[DFT (r2SCAN)] Ti2SiGe [C2/m]: cell volume per atom = 15.3 Å^3/atom